formula	space group	case	method	remark	result
wurtzite AlN	P63mc	Be on Al's site next to Sc on Al's site, charge 0, spin 1/2, about C1 symmetry, nucleus: N with 4 Al at 1.89 to 1.90 Å, 2.87 Å from the atom with the most spin	HSE06	-	isotropic hyperfine parameter A_iso of ¹⁴N 3.88 MHz; dipolar hyperfine coupling T of ¹⁴N (A∥ = A_iso + 2T) 2.56 MHz; ¹⁴N nuclear quadrupole coupling constant 0.17 MHz; EFG asymmetry (Vxx − Vyy)/Vzz 0.65; Voronoi spin population of the atom 0.044 electrons; site-projected net spin of s character (PAW sphere) 0.002 electrons
β-Si3N4	P63/m	B on Si's site next to Mg on Si's site, charge -2, spin 1/2, about Cs symmetry, nucleus: N with 3 Si at 1.72 to 1.76 Å, 2.87 Å from the atom with the most spin, mean of 2 alike	r2SCAN on HSE06 geometries	in a test radical the isotropic part was over 25% off the all-electron value	isotropic hyperfine parameter A_iso of ¹⁴N 4.79 MHz; dipolar hyperfine coupling T of ¹⁴N (A∥ = A_iso + 2T) 3.25 MHz
gallium nitride	-	Be–Be complex (Be_{Ga}–Be_{Ga}), charge -1, spin 1/2, about Cs symmetry, nucleus: N with 4 Ga at 1.94 to 1.96 Å, 3.0 Å from the atom with the most spin, mean of 2 alike	HSE06	-	isotropic hyperfine parameter A_iso of ¹⁴N 3.70 MHz; dipolar hyperfine coupling T of ¹⁴N (A∥ = A_iso + 2T) 1.79 MHz; ¹⁴N nuclear quadrupole coupling constant -0.11 MHz; EFG asymmetry (Vxx − Vyy)/Vzz 0.72; Voronoi spin population of the atom 0.030 electrons; site-projected net spin of s character (PAW sphere) 0.002 electrons
zinc-blende boron nitride	-	Ni at the B position, charge +1, spin 1, about Cs symmetry, nucleus: N with 3 B at 1.55 to 1.56 Å and 1 Ni at 1.77 Å, 1.77 Å from the atom with the most spin	HSE06	-	isotropic hyperfine parameter A_iso of ¹⁴N 0.90 MHz; dipolar hyperfine coupling T of ¹⁴N (A∥ = A_iso + 2T) -3.40 MHz; ¹⁴N nuclear quadrupole coupling constant 3.26 MHz; EFG asymmetry (Vxx − Vyy)/Vzz 0.01; Voronoi spin population of the atom -0.090 electrons; site-projected net spin of s character (PAW sphere) -0.001 electrons
θ-alumina	#12	N–Mg complex (N_{O}–Mg_{Al}), charge +1, spin 1/2, on the O site with 3 Al at a mean 1.83 Å and the Al site with 6 O at a mean 1.93 Å, about C1 symmetry, nucleus: N with 1 O at 1.38 Å and 2 Al at 1.91 to 2.10 Å, part of the defect and with the most spin	PBEsol on HSE06 geometries	-	isotropic hyperfine parameter A_iso of ¹⁴N 18.9 MHz; dipolar hyperfine coupling T of ¹⁴N (A∥ = A_iso + 2T) 33.6 MHz; ¹⁴N nuclear quadrupole coupling constant -6.39 MHz; Voronoi spin population of the atom 0.647 electrons
beta-Ga2O3	C2/m	Li on Ga's site next to N on O's site, charge +1, spin 1, on the Ga site with 4 O at a mean 1.84 Å and the O site with 3 Ga at a mean 1.91 Å, about C1 symmetry, nucleus: N with 1 O at 1.27 Å, 1 Ga at 2.20 Å and 1 Li at 2.36 Å, part of the defect and with the most spin	HSE06	-	isotropic hyperfine parameter A_iso of ¹⁴N 30.1 MHz; dipolar hyperfine coupling T of ¹⁴N (A∥ = A_iso + 2T) -20.0 MHz; ¹⁴N nuclear quadrupole coupling constant 2.03 MHz; EFG asymmetry (Vxx − Vyy)/Vzz 0.77; Voronoi spin population of the atom 1.397 electrons; site-projected net spin of s character (PAW sphere) 0.038 electrons
zircon-type hafnium silicate	-	N–Al complex (N_{O}–Al_{Si}), charge +1, spin 1/2, about C1 symmetry, nucleus: N with 1 O at 1.43 Å, 1 Al at 1.94 Å and 1 Hf at 2.15 Å, part of the defect and with the most spin	r2SCAN on HSE06 geometries	this charge is never the stable one; in a test radical the isotropic part was over 25% off the all-electron value	isotropic hyperfine parameter A_iso of ¹⁴N 64.2 MHz; dipolar hyperfine coupling T of ¹⁴N (A∥ = A_iso + 2T) 43.5 MHz
sinoite (disilicon dinitride oxide)	-	P–F complex (P_{Si}–F_{O}), charge +1, spin 1/2, about C1 symmetry, nucleus: N with 1 P at 1.65 Å and 2 Si at 1.77 to 1.78 Å, 1.65 Å from the atom with the most spin	PBEsol on HSE06 geometries	-	isotropic hyperfine parameter A_iso of ¹⁴N 16.0 MHz; dipolar hyperfine coupling T of ¹⁴N (A∥ = A_iso + 2T) 7.32 MHz; ¹⁴N nuclear quadrupole coupling constant -2.55 MHz; Voronoi spin population of the atom 0.137 electrons